Simulation summary

1. bare Cu(111) substrate, ordered monolayer of the sulfonic acid C12H26O3S (R-SO3H → RSO3* + ½ H2, R = dodecyl), 4.55 molecules per nm², 1 per cell: rev-vdW-DF2 (remark: this kind of calculation missed its lab check) SAM thickness (uncoated surface's top atom to molecules' top atom, H atoms excluded) 15.0 Å
2. single Pt atom on freestanding graphene with a H-terminated four-atom hole (one C and its three neighbours), one H on each of 6 rim atoms: HSE06+rVV10 on r²SCAN+rVV10 geometries (remark: not checked against measurements; an electronic state is unsure; leaving the opening costs more) Eb for penetration through the sheet, from the landing site 0.98 eV
3. amorphous oxide with a metal composition of In:Ga:Zn = 10:1:1, O atom (neighbours In at 2.09 Å (which has 5 O), In at 2.10 Å (5 O), In at 2.21 Å (6 O); 2.7 Å from the defect) at an O vacancy holding one H (charge +1; as H on metal; the missing O was bonded to 3 In and 1 Zn; nearest metals In at 2.1 Å, In at 2.2 Å, Zn at 2.4 Å, In at 2.8 Å and In at 3.4 Å): r²SCAN (remark: such values missed their lab check; a learned potential made the glass) C_Q (e²qQ/h) of ¹⁷O 1.53 MHz, electric-field-gradient (EFG) asymmetry η 0.27
4. gas-phase ion-pair process e⁻ + LaO(OH) → LaO⁺ + OH⁻ + e⁻: r²SCAN-D4//ωB97X-D3(BJ) (remark: not checked against measurements) 0 K thermochemical limit for the reaction 8.32 eV
5. the reaction CHCHCH* → C2H2* + CH* on Ni/Si-terminated NiSi(111): r²SCAN+rVV10//rev-vdW-DF2 (remark: not checked against measurements) energy change of the surface reaction, each species adsorbed on its own 0.06 eV
6. gaseous C2H4, 10 Pa in 100 Pa of N2: unimolecular rate theory on ωB97M-V//PBE0-D3(BJ) (remark: this method missed its lab check on main-group rates; faster routes may be missing) log10 of the upper-bound overall first-order rate of one-step unimolecular decomposition in s⁻¹ at 100 °C -49.0, log10 of the upper-bound overall first-order rate of one-step unimolecular decomposition in s⁻¹ at 200 °C -35.5, log10 of the upper-bound overall first-order rate of one-step unimolecular decomposition in s⁻¹ at 300 °C -26.8, log10 of the upper-bound overall first-order rate of one-step unimolecular decomposition in s⁻¹ at 400 °C -20.7
7. OH-terminated α-cristobalite SiO₂(101) (4.9 single Si-OH per nm²) after uptake of 0.6 HF per nm², reaction HF(g) → HF(surface, split or whole), 1.63 nm² cell: RPBE//r²SCAN+rVV10 (remark: not checked against measurements) cumulative average reaction energy up to this coverage, starting from zero -0.80 eV
8. bare NiAl(110), surface Al atom (bonded to 6 Ni and 2 Al, and to N of the adsorbate; 0.4 Å above the adsorbate-free surface's top heavy atom; one of 2 alike) beside intact adsorbed Ti(NMe2)4, coverage 1.08 per nm²: r²SCAN ΔSCF on r²SCAN+rVV10 geometries (remark: its lab check passed, but had no case like this; its calibration, in a metal, may not carry over) Fermi-referenced Al 2p3/2 XPS binding energy calibrated to a single measured peak 72.60 eV
9. pseudomorphic Pd on Rh(110), 2 monolayers: r²SCAN+rVV10 (remark: the slab's magnetism may be an artefact) surface work function 4.80 eV, nearest-neighbor distance from the first layer to substrate Rh 2.71 Å, net Bader charge per atom of the first layer -0.04 e, surface-layer spin moment per atom, magnitude, from Hirshfeld analysis 0.03 μB, Ed − EF of the surface layer -1.85 eV
10. layered hexagonal (held flat) AlN with Sc on 8.33% of the cation sites, clamped to the wurtzite phase's (0001) plane at -2% biaxial strain, one quasi-random Al44Sc4N48 cell: HSE06 on r²SCAN+rVV10 geometries (remark: not checked against measurements) energy referenced to the wurtzite film 542.9 meV per formula unit
11. clean tungsten (110) surface, reaction HfCp(NMe2)3 → Hf(C5H5)(NMe2)2* + NMe2* (HfCp(NMe2)3 = (cyclopentadienyl)tris(dimethylamido)hafnium) at a full inhibitor layer of C6H6 (bound by C6H6 → C6H5* + ½ H2; 2.7 per nm²), 1.48 nm² cell: r²SCAN+rVV10 (remark: not checked against measurements; from a constrained structure, not a true saddle; the inhibitors move aside, over an unknown barrier) ΔE‡ relative to the separated reactants 2.21 eV, reaction barrier from the adsorbed state 3.12 eV, ΔE‡ shift of the TS level by the inhibitor (inhibited − uninhibited, best site on each) 5.18 eV
12. gas-phase reaction MoF5 + NH3 → MoF4(NH2) + HF: PBE0-D3(BJ) (remark: not checked against measurements; the reactants first form a complex; the barrier from the reactants' complex may be much higher) one-step activation enthalpy at 298 K relative to the separated reactants -8.1 kJ mol⁻¹, ΔS^‡ of the elementary step at 298 K and 1 bar, vs. separated reactants -163 J/(mol K)
13. polar orthorhombic (Pca21) HfO2 with Ti on 6.25% of the cation sites, (001) film at -3% biaxial strain, one quasi-random Hf30Ti2O64 cell, uniform polarization reversal through the tetragonal structure: r²SCAN (remark: not checked against measurements; the tetragonal structure is no minimum here, so the path may pass by others) barrier height for polarization switching 98.1 meV per formula unit, E_reversed − E_initial (dopants fixed in place) 2.1 meV per formula unit, switched charge density along c divided by two (Ps) 63.3 μC cm⁻²
14. dissociation of adsorbed Co(CO)₃(NO) into adsorbed Co(CO)₂(NO) and CO on the Si-terminated CoSi₂(111) surface: r²SCAN+rVV10//rev-vdW-DF2 (remark: the same calculation in rev-vdW-DF2 missed its lab check; the saddle is mainly another motion than the bond's breaking; a reactant or product has no intact minimum) activation energy (Ea) relative to the adsorbed reactant state 0.56 eV, TS energy vs. gas-phase reactant 0.09 eV
15. Mg₂Cu (Fddd), r2SCAN structure, axes a < b < c: LAK + Boltzmann transport with a constant relaxation time (remark: the same calculation in r2SCAN missed its lab check on Hall coefficients for a constant mean free path) low-field ordinary Hall constant at 295 K for a field applied along the a direction (positive if hole-like) -0.148 ×10⁻¹⁰ m³/C, ordinary Hall coefficient for B ∥ b and ωcτ ≪ 1 at 295 K (RH < 0 for electrons) 0.253 ×10⁻¹⁰ m³/C, weak-field ordinary Hall constant at 295 K for a c-axis field (positive if hole-like) -2.15 ×10⁻¹⁰ m³/C, directionally averaged low-field Hall coefficient R0 at T = 295 K -0.680 ×10⁻¹⁰ m³/C
16. an isolated pair of neutral Ge and Cs atoms, lowest electronic state found, relative to the separate atoms: scalar-relativistic LDA (remark: not checked against measurements) E_int at R = 2.2 Å 0.954 eV, E_int at R = 2.4 Å -0.223 eV, E_int at R = 2.6 Å -1.048 eV, E_int at R = 2.8 Å -1.586 eV
17. Hf₂S (P6₃/mmc), r2SCAN structure: r²SCAN + SOC + Boltzmann transport with a constant mean free path (remark: the same calculation in r2SCAN missed its lab check) low-field ordinary Hall constant at 295 K for a field applied along the a direction (positive if hole-like) -15.1 ×10⁻¹⁰ m³/C, weak-field ordinary Hall constant at 295 K for a c-axis field (positive if hole-like) 0.782 ×10⁻¹⁰ m³/C, directionally averaged low-field Hall coefficient R0 at T = 295 K -9.84 ×10⁻¹⁰ m³/C
18. aqueous C6H6NO6³⁻, singlet; ligand, in any protonation state: nitrilotriacetate: ωB97M-V/SMD//B3LYP-D4 with 12 explicit outer waters mean total intrinsic atomic orbital (IAO) charge of the outer-shell waters -0.97 e
19. loss of Cl⁻ from gaseous AlCl₂(SH)⁻ to give AlCl(SH): ωB97M-V//ωB97X-D3(BJ) (remark: not checked against measurements) dissociation energy at 0 K 2.48 eV
20. gaseous VMe4, name: tetramethylvanadium: r²SCAN-D4//ωB97X-D3(BJ) (remark: not checked against measurements) first vertical ionization energy 7.03 eV, adiabatic ionisation potential (AIP) 6.84 eV, E(neutral) − E(anion) with both at the neutral equilibrium geometry 0.88 eV, EA_adiab 1.30 eV, negative-ion vertical detachment energy 1.61 eV
21. a (110) superlattice of rock-salt MgO and CaO, 1 and 1 cation planes in turn, stress-free: GGA-PBEsol (remark: not checked against measurements) energy relative to 0.5 rock-salt MgO + 0.5 rock-salt CaO 298.4 meV per formula unit
22. amorphous oxide with a metal composition of In:Ga:Zn = 2:2:1, In atom (bonded to 5 O at 2.08 to 2.15 Å), defect-free, quenched sample 8: LAK on r²SCAN geometries (remark: such values missed their lab check, which had only other elements; a learned potential made the glass) ¹¹⁵In quadrupole coupling C_Q (eQV_zz/h) -110 MHz
23. zircon-type HfSiO₄, O-site F (F_{O}), charge 0, spin 1/2, about Cs symmetry, nucleus: O with 1 Si at 1.62 Å and 2 Hf at 2.10 to 2.30 Å, 1.62 Å from the atom with the most spin, mean of 2 alike: HSE (remark: this charge is never the stable one; the sign means little, as η is near 1) nuclear quadrupole coupling constant of ¹⁷O 2.93 MHz, EFG asymmetry (Vxx − Vyy)/Vzz 0.91
24. the reaction CH3CO* + O* → CH2CO* + OH* on Ir(111): harmonic transition-state theory on optB88-vdW//rev-vdW-DF2 (remark: the same calculation in rev-vdW-DF2 missed its lab check on barriers; the barrier may be too low, as DFT didn't follow the whole path) log10(kf/s⁻¹) at 200 °C, per site at unit coverages -0.7, log10(kf/s⁻¹) at 300 °C, per site at unit coverages 1.5, log10(kf/s⁻¹) at 400 °C, per site at unit coverages 3.0, log10 of the backward rate constant in site⁻¹ s⁻¹ at 300 °C and unit coverages 7.3
25. aqueous cleavage of the Hf-O bond of HfF3-OSi(OH)3 (a cluster model of a silicate of Hf) by water, 3 further explicit waters, in pure water, hydrolysis: ωB97M-V/SMD//B3LYP-D4 (remark: this method missed its lab check; rough, as its top isn't a saddle; the metal has fewer neighbors than in many solids, so may react far more easily than its film; the metal may hold too few waters; ωB97M-V's barriers on metals are below measured ones; forms with a further bridge, which can be much lower, were left out) Gibbs energy of activation at 25 °C taken as the largest increase from the reactants or any preceding minimum 69.2 kJ mol⁻¹, common logarithm of the transition-state theory (TST) rate per bond per second in pure water at 25 °C 0.7
26. the reaction CH2CHCHC* → CHCHCHC* + H* on Rh(211): optB88-vdW//rev-vdW-DF2 (remark: not checked against measurements) energy change of the surface reaction, each species adsorbed on its own 0.06 eV
27. Mo(CO)5 adsorbed on Si-terminated tetragonal MoSi2(112) precovered with 2.4 Cl per nm², 1.65 nm² cell: RPBE//rev-vdW-DF2 (remark: the same calculation in rev-vdW-DF2 missed its lab check on clean surfaces) formation energy referenced to solid Mo and gas-phase CH₄, H₂O and H₂ 10.09 eV, adsorption energy penalty vs. the clean surface (positive = weaker binding) 0.31 eV
28. Mg in place of Al paired with O in place of N at the 180° domain wall on (21-30) in wurtzite AlN, an IDB* with a kink every 2½ cells, whose step moves those kinks, charge 0, defect at (0.333, 0.667, 0) and (-0.333, 0.333, 0) of the non-polar parent's cell, one defect per 82 Å² of wall: r²SCAN on r²SCAN+rVV10 geometries (remark: not checked against measurements) domain-wall binding energy of the defect (positive = bound) 0.162 eV, absolute value of the defect energy difference between the two domains 0.000 eV
29. gas-phase reaction MoOBr3 → MoOBr2 + Br: ωB97M-V//PBE0-D3(BJ) bond strength as the dissociation enthalpy at T = 298 K 244.7 kJ mol⁻¹, ΔG_rxn at 298 K and 1 bar 206 kJ mol⁻¹, ΔG_rxn at 500 K and 1 bar 179 kJ mol⁻¹, ΔG_rxn at 700 K and 1 bar 152 kJ mol⁻¹
30. HfO₂:Al,Ti (P21/c monoclinic), Al on 6.25% and Ti on 3.12% of cation sites, compensating vacancies on 1.56% of O sites, stress-free, one quasi-random Hf29Al2TiO63 cell: r²SCAN+rVV10 mean BEC of Al 3.30 e, mean BEC of Hf 5.10 e, mean BEC of Ti 5.11 e, mean BEC of O -2.53 e
31. Li2AuSn2 (I41/amd), r2SCAN structure: HSE resistivity–mean free path product for transport along a, constant-λ approximation 17.1 ×10⁻¹⁶ Ω m², resistivity–mean free path product for transport along c, constant-λ approximation 25.4 ×10⁻¹⁶ Ω m², ρλ product (constant mean free path, from the direction-averaged conductivity) 19.2 ×10⁻¹⁶ Ω m²
32. amorphous indium-gallium oxide (1:5 In:Ga), H atom (neighbours Ga at 1.74 Å (which has 4 O), In at 1.95 Å (5 O); nearest O at 2.43 and 2.58 Å) at interstitial H (charge -1; as H on metal; nearest metals Ga at 1.7 Å, In at 2.0 Å, Ga at 3.1 Å, Ga at 3.2 Å and Ga at 3.2 Å): r²SCAN (remark: such values missed their lab check, which had only other elements; a learned potential made the glass; usually not the lowest form at this charge; includes a lasting rearrangement of the glass) NQCC C_Q for ²H 0.045 MHz, electric-field-gradient (EFG) asymmetry η 0.52